DFT results

Compound	Symmetry	Case	Theory	Remark	Result
Si(110) with H termination away from the reaction site	-	reaction Br* + H* → HBr(g) (recombinative desorption) at two bonded surface atoms (Si-Br and Si-H), lateral cell area of 1.25 nm²	transition-state theory on HSE06-D3(BJ)//r2SCAN+rVV10	r2SCAN+rVV10 missed its lab check on barriers; the products lie above the transition state; the saddle may be that of another motion	log10 k (k in s⁻¹) at 400 °C -7.5; log10 k (k in s⁻¹) at 600 °C -2.7; log10 k (k in s⁻¹) at 800 °C 0.4; log10 k (k in s⁻¹) at 1000 °C 2.4
Si(CH3)2(OC(CH3)(CHC(CH3)(O))) adsorbed on the Co(0001) surface	-	-	rev-vdW-DF2	-	net QTAIM charge on the adsorbate -0.51 e; adsorption-induced work function shift Δφ for a surface area of 1.33 nm² per adsorbate -0.98 eV; wavenumber of the stiffest harmonic adsorbate mode 3042 1/cm
amorphous InGaZnO4 (cooled at 270 K/ps)	-	In atom (bonded to 6 O; 2.61 Å from the defect) at interstitial H (charge +1; as a hydroxyl; nearest metals Zn at 2.5 Å, Ga at 2.6 Å, In at 2.6 Å, Zn at 2.9 Å and In at 3.1 Å)	r²SCAN	not checked against measurements; a learned potential made the glass; without the cell's charged background, about 0.2 eV higher per unit of positive charge; with the core hole its sign may differ	In 1s binding energy shift in the initial-state approximation, relative to the In mean in the pristine film -0.40 eV; defect-induced initial-state shift in the In 1s binding energy of the same atom -0.04 eV
zincblende gallium monoarsenide	F-43m	H(i) center, defect charge of -1	GGA-PBEsol	from a small supercell, whose images affect the defect strongly	minimum principal value of the onsite force-constant tensor Φii of the hydrogen atom 1.8 eV/Å²; middle eigenvalue of the on-site force-constant matrix of H 1.8 eV/Å²; H self-force constant along the stiffest principal axis 6.9 eV/Å²
reaction ZrI4(g) + e⁻ → ZrI3⁺(g) + I(g) + 2e⁻	-	-	ωB97M-V//ωB97X-D3(BJ)	not checked against measurements; includes a large, rough spin-orbit shift	0 K thermochemical threshold energy 10.76 eV
gas-phase reaction MoOCl4 + HOSiH2OSiH2OH → Mo(OSiH2OSiH2OH)(OH)Cl4	-	second reactant: a molecular model of a pair of neighbouring silanols; surface modeled: silica	PW6B95-D3(BJ)//ωB97X-D3(BJ) (ωB97X-V for some structures)	not checked against measurements; a proton relay through the neighboring OH wasn't searched, and can be far lower	enthalpy of activation at 298 K (singlet pathway, from separated reactants) 81.7 kJ mol⁻¹
amorphous In2O3	-	O atom (bonded to 4 In; 3.97 Å from the defect) at an O vacancy holding two H (charge 0; as two H on metals; the missing O was bonded to 4 In; nearest metals In at 1.8 Å, In at 2.4 Å, In at 2.5 Å, In at 3.1 Å and In at 3.7 Å)	r²SCAN	not checked against measurements; a learned potential made the glass; with the core hole its sign may differ	O 1s binding energy shift in the initial-state approximation, relative to the O mean in the pristine film -0.19 eV; defect-induced initial-state shift in the O 1s binding energy of the same atom -0.21 eV
cleavage of the RhI(CO)2–CO bond in gas-phase RhI(CO)3	-	-	ωB97M-V//ωB97X-D3(BJ)	not checked against measurements	dissociation energy at 0 K 1.40 eV